First-principles data

According to r2SCAN+SOC, a (110) slab of Mo2 Ru1 V3 (space group P4/mmm) (8.5 Å thick film) has a near-Fermi-level density of states (DOS, window half-width ≈ 0.2 eV) of 0.861 states/eV per atom. At the HSE06 hybrid DFT level, neutral Si_Ge in Ge1 Si2 (space group I4_1/amd) (30-atom host supercell) shows a theoretical largest Eg near the Fermi energy of 1.058 eV and a theoretical electronic gap between occupied and empty levels of 1.058 eV. At the DFT (PBEsol) level, a (101) slab of Fe2 V3 (space group P4/mmm) (11.2 Å thick film) (remark: doubtful: two programs disagree under PBEsol) shows a spin polarisation near the Fermi level of 17.60 %. At the HSE06 hybrid DFT level, Cd1 Hg6 Pb1 Se8 (space group Pm) shows a theoretical electronic band gap of 0.54 eV. At the optB86b-vdW level, La_Sr in Al1 O6 Sr2 Ti1 (space group Fm-3m) (1 in every 8 substituted) (remark: doubtful: it includes the strain energy of another functional's geometry) shows a substitutional energy of -3.38 eV. According to MS-B86bl, Fe2 Si2 Tm1 (space group I4/mmm) (remark: doubtful) has a formation energy of -0.51 eV/atom. According to HSE06 hybrid DFT, W substituting for Nb (site 2 of 3) in Nb5SnGe2 (space group Fmmm) (1 in 20) has a near-Fermi-level density of states (DOS, window half-width ≈ 0.4 eV) of 0.364 states/eV per atom. At the DFT (PBEsol) level, Li2WPd9 (space group P4/mmm) shows a mean atomic volume of 14.2 Å³ per atom. According to r2SCAN meta-GGA, the (100) surface of CdTe (space group Pbca) (7.8 Å film) has an ionization potential (IP) of 5.68 eV. In experiments on CdTe (phase not stated), the ionisation energy is 5.78 eV (p-type, quoted as hole affinity). According to r2SCAN meta-GGA, a (001) slab of Nb8 Ta1 Ti2 (space group C2/m) (12.3 Å thick film) has a near-Fermi-level density of states (DOS, window half-width ≈ 0.2 eV) of 1.392 states/eV per atom. At the DFT (PBEsol) level, B_C in Ag3 C6 K2 N6 Na1 (space group P-31m) (1 in every 12 substituted) shows a theoretical largest Eg near the Fermi energy of 1.946 eV and a theoretical electronic gap between occupied and empty levels of 0.164 eV. At the TASK level, a neutral In vacancy in InPO4 (space group I41/amd) (36-atom cell) shows a net μ_spin per cell of 3 μB and a maximum spin magnetic moment on a single atom of 0.435 μB. At the DFT (PBEsol) level, A-site-ordered perovskite AgCu3V4O12 shows a near-Fermi-level density of states (DOS, window half-width ≈ 0.4 eV) of 0.391 states/eV per atom. According to r2SCAN meta-GGA, CaMg3CuSe5 (space group Imm2) has a near-Fermi-level density of states (DOS, window half-width ≈ 0.4 eV) of 0.361 states/eV per atom. According to optB88-vdW, Ti3Mo2Co (space group P4/mmm) has a magnetization M of 0.04 μB/atom. At the rSCAN level, Pt2CoAl3 (space group P4/mmm) shows a near-Fermi-level density of states (DOS, window half-width ≈ 0.4 eV) of 0.431 states/eV per atom. According to HSE06 hybrid DFT, a (001)-oriented slab of Mo1 V1 (thickness ≈ 12 Å, indexed as {100} in the underlying cubic cell) has a theoretical electronic band gap of 0.00 eV. At the vdW-DF2 level, Al5 Cr1 V3 (space group Imm2) (remark: doubtful: the cell isn't fully relaxed) shows a near-Fermi-level density of states (DOS, window half-width ≈ 0.4 eV) of 0.894 states/eV per atom, a spin polarisation near the Fermi level of 9.57 %, a maximum spin magnetic moment on a single atom of 1.148 μB and a formation energy referenced to the I4/mmm phases of V4Al5 and Cr4Al5 of 6.800 meV/atom. At the DFT (PBEsol) level, Ir1 Mn1 Ta1 Ti1 (space group F-43m) shows a minimum optical phonon frequency ω_min at the Γ point (imaginary modes negative) of 155.4 1/cm. At the HISS level, CaMnF5 (space group C2/c) (remark: not the ground state) shows a theoretical electronic gap between occupied and empty levels of 4.381 eV and a maximum spin magnetic moment on a single atom of 3.457 μB. At the r2SCAN+rVV10 level, a (111) slab of L12 VPd3 (8.9 Å thick film) shows a work function of 4.71 eV. At the HSE06 hybrid DFT level, neutral Sn_Si in Si1 Sn3 Zr5 (space group P6_3/mcm) (36-atom host supercell) shows a near-Fermi-level density of states (DOS, window half-width ≈ 0.4 eV) of 0.446 states/eV per atom. According to optB86b-vdW, a (110) slab of Cu2 Ga1 Ti3 (space group P4/mmm) (7.9 Å thick film) has a near-Fermi-level density of states (DOS, window half-width ≈ 0.2 eV) of 1.337 states/eV per atom. At the HSE12s level, Au1 In1 Zr1 (space group F-43m) shows a theoretical smallest direct gap of 0.795 eV. According to r2SCAN meta-GGA, Sb_As in As2 Ba1 Nb1 Ni1 (space group I-4m2) (1 in every 10 substituted) has a substitutional energy of 0.96 eV. At the r2SCAN meta-GGA level, a (001) slab of Al1 Ta3 (space group Cmcm) (7.0 Å thick film) shows a near-Fermi-level density of states (DOS, window half-width ≈ 0.2 eV) of 0.798 states/eV per atom. According to DFT (PBEsol), Pb substituting for Ge (site 1 of 5) in Ti4GaGe7 (space group C2) (1 in 28) has a near-Fermi-level density of states (DOS, window half-width ≈ 0.4 eV) of 0.303 states/eV per atom. At the B1WC level, Ba1 Bi1 Ca2 Pb1 S1 Sb1 (space group I4mm) (remark: doubtful: it includes the strain energy of another functional's geometry) shows a formation energy referenced to the I4mm phases of Ba2Ca2SbBiS and Pb2Ca2SbBiS of -13.09 meV/atom. According to SCAN+rVV10, the (100) surface of Pb2HgS3 (space group C2/m) (12.0 Å film) has a conduction band minimum below the vacuum level of 3.50 eV. At the DFT-LDA level, a neutral Li interstitial in Li2AgBiCl6 (space group R3) (30-atom cell, from the pure elements) (remark: doubtful: it includes the strain energy of another functional's geometry) shows an E_f of -1.02 eV. At the HSE06 hybrid DFT level, Nb_W in Ir1 O6 W1 (space group Fm-3m) (1 in every 4 substituted) shows a near-Fermi-level density of states (DOS, window half-width ≈ 0.4 eV) of 0.347 states/eV per atom. According to DFT (PBEsol), a (010) slab of Cd2 Pb4 S3 Se3 (space group C2/m) (12.4 Å thick film) has a conduction band minimum below the vacuum level of 3.62 eV.